CaAl4 [Fmmm] by HSE06 → density of states within about 0.4 eV of the Fermi energy 0.283 states/eV per atom
LaTiSnO6 [I-4] by r²SCAN → theoretical density 5.463 g/cc, avg. NN distance rNN 2.013 Å, lattice parameter a 5.529 Å, lattice constant c 7.983 Å, average distance between Ti and its 6 nearest neighbours 1.945 Å, average distance between Sn and its 6 nearest neighbours 2.041 Å
MgZrSb(001) surface [I4/mmm, no. 139], 14.7 Å film by GGA-PBEsol → density of states within about 0.2 eV of the Fermi energy 0.489 states/eV per atom
half-Heusler TiNiSb(110) surface, 6.2 Å film by HSE06 → theoretical bandgap 0.0 eV
Ta2Ni3Rh [Amm2, no. 38] by GGA-PBEsol → theoretical bandgap 0.0 eV
Ag6GeSO8 [I41/amd, no. 141] by SevenNet-0+D3(BJ) (machine-learned potential) → formation energy -0.8 eV per atom
Ti2AlC(11-20) surface [R3m, no. 160], 6.1 Å film by HSE06 (remark: doubtful: it includes the strain energy of another functional's geometry) → E_surf 2.6 J m-2
chalcopyrite CuGaTe2, Zn-for-Ga substitution, 1 in 8 by SOGGA11 → energy of substitution 0.0 eV
AuGaSe2 [P42/m], neutral Au-on-Se antisite, 32-atom cell, from the pure elements by r²SCAN → ΔEf 2.6 eV
SrTiSi2O7 [Cmcm], Mo substituting for Ti, 1 in 4 by DSH (remark: doubtful) → theoretical widest gap in the density of states around EF 4.886 eV
PtTeSeS3 [P-1, no. 2] by HSE06 → theoretical bandgap 0.6 eV
In2Ga5As5Sb2 [Cm] by HSE06 → theoretical highest occupied to lowest unoccupied eigenvalue gap 0.105 eV